When the gas-phase ligand exchange Ru(EtCp)(dmpd) + AlCl3 → Ru(dmpd)Cl + Al(EtCp)Cl2 (dmpd: 2,4-dimethylpentadienyl) is calculated with ωB97M-V//ωB97X-D3(BJ) (remark: not checked against measurements), the heat of reaction ΔH at 298 K is 201.9 kJ/mol, the ΔG_r at 1 bar and 100 °C is 188.8 kJ/mol, the ΔG_r at 1 bar and 200 °C is 185.8 kJ/mol, the ΔG_r at 1 bar and 300 °C is 182.8 kJ/mol and the ΔG_r at 1 bar and 400 °C is 179.9 kJ/mol.

We ran r2SCAN+rVV10//rev-vdW-DF2 on solid Ca(C11H21N2)2 (C11H21N2 has SMILES CC(=CC(C)=NC(C)C)[N-]C(C)C) (molecular crystal, space group C2/c, 6 formula units per primitive cell) (remark: the same calculation in rev-vdW-DF2 missed its lab check on differences between like compounds) and found that its magnitude of the static lattice energy (vibrations neglected) is 153.4 kJ/mol and its subl. enthalpy (298 K, ΔE_static − 2RT approximation) is 148.5 kJ/mol.

When Y at the Ir position (YIr) in iridium oxide (IrO2) (P42/mnm) is calculated with optB86b-vdW on r2SCAN geometries (remark: not checked against measurements), the heat of solution of yttrium (references: bulk Y and bulk Ir) is -5.76 eV.

We ran RPBE on an adsorbed Mn monomer on compressively strained Ni(111) (1.5%, biaxial) and found that its adatom–Ni bond length (shortest) at the lowest-barrier diffusion transition state is 2.35 angstrom, its elevation above the unadsorbed surface's outermost atom at the activated state of the easiest hop is 1.92 angstrom, its q_Bader at the saddle point of the easiest hop is 0.54 e and its adatom local spin magnetic moment, magnitude, by Hirshfeld analysis at the saddle of the minimum-barrier hop is 4.41 μ_B.

When a surface Zr atom (bonded to 6 O, and to Cl of the adsorbate; 1.3 Å below the adsorbate-free surface's top heavy atom; one of 2 alike) beside intact adsorbed MoOCl4 on bare monoclinic ZrO2(-111) (coverage 0.75 per nm²) is calculated with HSE06 ΔSCF on r2SCAN+rVV10 geometries (remark: its lab check passed, but had no case like this; partly dissociated, with a bond stretched by over 18%; its calibration, in a metal, may not carry over; less sure for a transition metal in a compound), the binding energy E_b of the zirconium 3d5/2 level with respect to the vacuum level of the surface without adsorbates (calibrated to one measured line) is 186.79 eV.

We ran HSE06 ΔSCF on r2SCAN geometries on an In atom (with a share of the trapped electrons; neighbours O at 2.14, 2.16, 2.33 and 2.48 Å; nearest metal In at 2.90 Å; 4.56 Å from the defect) at interstitial H (charge -1; as a hydroxyl; nearest metals Ga at 2.4 Å, In at 2.4 Å, In at 2.5 Å, In at 2.7 Å and In at 3.5 Å) in amorphous In-Ga-O with In:Ga = 3:1 (remark: not checked against measurements; a learned potential made the glass; metals trap two of the electrons, and in HSE06 such forms are almost never as stable as charge +1; includes a lasting rearrangement of the glass; without the cell's charged background, about 0.2 eV higher per unit of positive charge) and found that its ΔE_B(In 3d) with respect to the pristine-film In average is -0.16 eV.

We ran LAK on r2SCAN geometries on an O atom (bonded to 3 Ga; to 3 Ga and 1 Zn without the defect; 2.67 Å from the defect) at an O vacancy (charge +2; the missing O was bonded to 3 Ga; nearest metals Ga at 2.1 Å, Ga at 2.1 Å, Ga at 2.6 Å, Ga at 2.8 Å and Zn at 2.9 Å) in amorphous Ga-Zn-O with Ga:Zn = 2:1 (remark: such values missed their lab check; a learned potential made the glass) and found that its ¹⁷O C_Q is 5.90 MHz.

When a slab model of the orthorhombic Pca21 ZrO2 (001) surface (free-standing, 6 cation layers) (polar axis c, 1×2 cell, with 2 × (OH⁻ added on the positive face and H⁺ added on the negative face), doped with 2 Sc for Zr and 1 O vacancy per 53 Å² cell, dopants in the outermost cation layer at the polarization's negative face) is calculated with r2SCAN+rVV10 (remark: not checked against measurements; sensitive to the arrangement of H; the k-mesh can miss a band edge), the ionisation energy E_I on the P+ side is 6.53 eV, the ionisation potential at the negatively polarised face is 5.57 eV, the electron affinity (EA) on the face with positive polarisation charge is 2.66 eV, the E_ea (negatively polarised face) is 1.70 eV and the calculated energy gap (counting any surface states) is 3.87 eV.

When the gas-phase ligand exchange Hf(C2H5)2F2 + Zn(C2H5)2 → Hf(C2H5)3F + Zn(C2H5)F is calculated with ωB97M-V//ωB97X-D3(BJ) (remark: not checked against measurements), the heat of reaction ΔH at 298 K is 121.9 kJ/mol, the ΔG_r at 1 bar and 100 °C is 126.9 kJ/mol, the ΔG_r at 1 bar and 200 °C is 127.8 kJ/mol, the ΔG_r at 1 bar and 300 °C is 128.7 kJ/mol and the ΔG_r at 1 bar and 400 °C is 129.4 kJ/mol.

When ordered S-for-N substitution (1 per 8 N sites) in titanium nitride (TiN) (Fm-3m) (neutral Ti8N7S cell of symmetry Fm-3m, in tension along [100], other stresses relaxed) is calculated with DFT-r2SCAN, the true tensile stress σ at ε = 15% is 29.4 GPa, the true tensile stress σ at ε = 17.5% is 29.2 GPa and the true tensile stress σ at ε = 20% is 28.7 GPa.

When the gas-phase ligand exchange Ir(acac)(CO)2 + AlH(CH3)2 → IrH(CO)2 + Al(acac)(CH3)2 (acac: acetylacetonate) is calculated with PBE0-D3(BJ)//ωB97X-D3(BJ) (remark: not checked against measurements; a lower saddle may exist), the H(TS) − ΣH(isolated starting reactants) at 298 K for step 2 of 2 on the singlet path is -129.8 kJ/mol.

We ran DFT-r2SCAN on an O vacancy complexed with N at the O position (VO–NO) in zircon-type hafnium silicate (charge +3) and found that its Bader atomic charge at a single O site (distance to defect centre: 1.8 Å) is -1.09 e, its Bader atomic charge at a single Hf site (distance to defect centre: 2.0 Å) is 2.64 e, its Bader atomic charge at a single Hf site (distance to defect centre: 2.1 Å) is 2.71 e, its Bader atomic charge at a single O site (distance to defect centre: 2.6 Å) is -1.47 e, its Bader atomic charge at a single O site (distance to defect centre: 2.7 Å) is -1.48 e and its Bader atomic charge at a single O site (distance to defect centre: 2.8 Å) is -1.46 e.

When the reaction ScCp3(g) + 3 Al(CH3CH(CH2)CH3)3(g) → Al3Sc(s) + 3 CpH(g) + 3 CH3CH(CH3)CH3(g) + 6 CH3C(CH2)CH3(g) is calculated with CCSD(T) with measured sublimation enthalpies and rev-vdW-DF2's formation energy of the solid, the ΔH_rxn(298 K) is 3.69 eV.

When Mg/Ge co-substituted wurtzite AlN with cation-site fractions of 16.7% Mg and 16.7% Ge (stress-free, one quasi-random Al32Mg8Ge8N48 cell, lowest unconstrained path found for polarization reversal in 48 formula units) is calculated with DFT-r2SCAN (remark: not checked against measurements), the barrier height for polarization switching is 78.9 meV per formula unit.

When a Ga atom (bonded to 4 O; to 5 O without the defect; 1.96 Å from the defect) at an O vacancy (charge +2; the missing O was bonded to 2 In, 1 Ga and 1 Zn; nearest metals In at 1.9 Å, Ga at 2.0 Å, In at 2.6 Å, In at 2.9 Å and Zn at 3.2 Å) in amorphous multicomponent oxide with In, Ga and Zn cations in a mole ratio of 3:1:2 is calculated with HSE06 on r2SCAN geometries (remark: such values missed their lab check; a learned potential made the glass; includes a lasting rearrangement of the glass), the quadrupole interaction constant C_Q of the ⁷¹Ga nucleus is 20.4 MHz.

We ran DFT-r2SCAN on Br trapped at a vacancy of N in TiAlN2 (I41/amd) (Br next to 3 Al and 3 Ti and 10 N) and found that its net Bader charge of bromine is -0.96 e and its Br Bader volume is 17.3 Å³.

We ran B2GP-PLYP-D3(BJ)//ωB97X-D3(BJ) on the gas-phase dissociative ionization e⁻ + V(NtBu)I3 → VI3 + NtBu⁺ (rearranged) + 2 e⁻ (remark: not checked against measurements; the double hybrid and the other functionals disagree; an electronic state is unsure) and found that its thermochemical onset at 0 K is 11.81 eV.

We ran PBEsol on rescaled r2SCAN geometries on an interstitial P atom (P(i)) in tungsten disilicide (WSi2) (I4/mmm) (under 1 bar each of PH3 and H2, if no compound forms) (remark: not checked against measurements) and found that its log10 of the equilibrium concentration of dissolved P in atoms per host atom at 100 °C is -83.3, its log10 of the equilibrium concentration of dissolved P in atoms per host atom at 400 °C is -45.8 and its log10 of the equilibrium concentration of dissolved P in atoms per host atom at 800 °C is -28.3.

We ran DD-r2SCAN on Pd at the Ga position (PdGa) in β-gallium oxide (on the Ga site with 6 O neighbours at a mean 2.00 Å, net spin 0 μB at charge +1 and 1 μB at charge 0) and found that its mass-weighted displacement ΔQ between charge states +1 and 0 is 1.97 amu^½ Å and its largest atom displacement on changing charge state, +1/0 is 0.23 angstrom.

We ran rev-vdW-DF2 on the surface dissociation step HfH(NH2)F* + * → HfH(NH2)* + F* on Hf/N-terminated HfN(100) and found that its Hf-F bond length in the transition state (breaking bond) is 3.53 angstrom, its imaginary frequency of the transition state (magnitude, rigid slab) is 84 cm^-1, its net Bader charge of the adsorbate at the transition state is -0.99 e and its zero-point vibrational energy correction to the forward reaction barrier is -0.02 eV.

We ran ωB97M-V with measured sublimation enthalpies on the reaction 1/3 [CuCl]3(g) + 1/2 H2(g) → Cu(s) + HCl(g) (remark: this method missed its lab check) and found that its ΔH_rxn(298 K) is -0.05 eV.

When N diffusion along the coherent interface of Ir(111) with Ru(0001) (matched at 1:1 surface cells, rotated by 0°, Ru strained by 0.5% and 0.5%) is calculated with DFT-PBEsol (remark: the same calculation in r2SCAN missed its lab check; an idealized interface), the Q ∥ [-101] (incl. any defect formation) is 1.57 eV, the Q ∥ [1-21] (incl. any defect formation) is 1.57 eV, the activation energy in the easiest direction minus the bulk value is -0.54 eV and the Q_gb − Q_v + E_seg (minimum over directions, E_seg < 0 for segregation) is -1.32 eV.

When a cluster of 4 In atoms on adsorbate-free Ge(100) in the p(2×2) buckled-dimer reconstruction (unreacted with the surface) is calculated with HSE06+D3(BJ)//r2SCAN+rVV10 (remark: the same calculation in r2SCAN+rVV10 missed its lab check; may include a change of the surface itself), the ΔE(upright or heaped − flat-lying) is 1.07 eV.

When the gas-phase ligand exchange B(CH3)3 + SiH3N(CH3)2 → B(CH3)2(N(CH3)2) + SiH3CH3 is calculated with transition-state theory with Eckart tunneling on r2SCAN-D4//ωB97X-D3(BJ) (remark: not checked against measurements), the log10 of the high-pressure-limit rate constant (cm³ molecule⁻¹ s⁻¹) at 100 °C is -29.5, the log10 of the high-pressure-limit rate constant (cm³ molecule⁻¹ s⁻¹) at 200 °C is -26.7, the log10 of the high-pressure-limit rate constant (cm³ molecule⁻¹ s⁻¹) at 300 °C is -24.9 and the log10 of the high-pressure-limit rate constant (cm³ molecule⁻¹ s⁻¹) at 400 °C is -23.6.

When the aqueous conversion of [Te(HO2)(OH)3] (seesaw, singlet, ligand bound by 1 O, protonated at O) to [Te(HO2)(OH)3(H2O)] (square pyramidal, singlet, ligand bound by 1 O, protonated at O) (balanced by liquid water; ligand, in any protonation state: peroxide) is calculated with ωB97M-V/SMD//B3LYP-D4 with no outer waters (remark: not checked against measurements), the change in standard Gibbs free energy at 25 °C is 10.2 kJ/mol.

We ran PW6B95-D3(BJ) on a saddle from the learned potential OrbMol-v2 on the insertion B(CH3)3(g) + SiCl2(g) → CH3B(CH3)SiCl2CH3(g) (remark: not checked against measurements; DFT didn't confirm this saddle) and found that its singlet transition-state energy without ZPE relative to the free reactants is -22.4 kJ/mol.

When an O atom (bonded to 2 In and 2 Zn; to 1 In and 3 Zn without the defect; 2.72 Å from the defect) at an O vacancy with one H 3.9 Å away (charge -1; as H on metal; the missing O was bonded to 1 In and 3 Zn; the metals nearest to the vacant site are In at 1.7 Å, Zn at 1.8 Å, In at 2.4 Å, In at 2.5 Å and Zn at 3.2 Å) in amorphous In-Zn-O with In:Zn = 1:2 is calculated with DFT-r2SCAN (remark: such values missed their lab check; a learned potential made the glass; it may ionize in a larger cell; metals trap two of the electrons, and in HSE06 such forms are almost never as stable as charge +1; includes a lasting rearrangement of the glass; the sign means little, as η is near 1), the ¹⁷O C_Q is 2.06 MHz and the EFG tensor asymmetry is 0.94.

We ran r2SCAN ΔSCF on r2SCAN+rVV10 geometries on a Ru atom (bonded to 5 C, and to 2 N and 2 Al of the surface) of adsorbed RuCp2 (with a ligand detached from its metal) on bare AlN(10-10) (coverage 1.08 per nm²) (remark: not checked against measurements; partly dissociated, with a bond stretched by over 18%; less sure for a transition metal in a compound) and found that its core-level Ru 3d5/2 binding-energy shift (relative to Ru bonded to 10 C in gaseous RuCp2) is 0.37 eV, its initial-state part of the Ru 3d5/2 shift (relative to Ru bonded to 10 C in gaseous RuCp2) is 2.01 eV and its final-state (screening) part of the Ru 3d5/2 shift (relative to Ru bonded to 10 C in gaseous RuCp2) is -1.64 eV.

When the gas-phase protolysis Rh(cod)Cp + HBr → Rh(cod)Br + CpH (cod: 1,5-cyclooctadiene) is calculated with PBE0-D3(BJ)//ωB97X-D3(BJ) (remark: the same calculation in ωB97M-V missed its lab check on activation energies; the saddle lies below the separated products), the singlet TS enthalpy relative to isolated reactants (T = 298 K) is 42.2 kJ/mol.

When the reaction Al-O + NH3 → Al-NH2 + H-O of one molecule with one Al-O bond in a-LaAlO3 (at one 1.79 Å bond picked as typical, with the attacked Al bonded to 4 O, and the leaving O to 2 Al and 1 La at angles of 93° and 126° to the bond, in the product) is calculated with r2SCAN+rVV10 (remark: a learned potential made the glass; other bonds change too; the attacked bond doesn't fully break), the Bader charge on Al at the site of attack is 2.49 e, the net Bader charge on the departing O is -1.57 e, the Bader effective charge of the N atom originating from the molecule is -1.60 e and the Bader charge on the transferred H atom is 0.64 e.

We ran LAK on r2SCAN geometries on an O atom (bonded to 1 Ga and 3 Zn; 3.33 Å from the defect) at an O vacancy (charge 0; the missing O was bonded to 2 Ga and 1 Zn; nearest metals Ga at 1.4 Å, Zn at 1.9 Å, Ga at 2.0 Å, Ga at 3.3 Å and Ga at 3.4 Å) in amorphous Ga-Zn-O with Ga:Zn = 1:1 (remark: such values missed their lab check; a learned potential made the glass) and found that its ¹⁷O C_Q is -3.38 MHz.

When substitutional Se complexed with substitutional Ge (SeSi–GeSi) in silicon (Si) (charge +1, spin 1/2, about C3v symmetry, nucleus: Si with 4 Si at 2.35 to 2.36 Å, 5.78 Å from the atom with the most spin, mean of 3 alike) is calculated with DD-PBE0 on HSE06 geometries (remark: probably depends on the cell's size), the net spin within the atom's Voronoi cell is 0.007 electrons.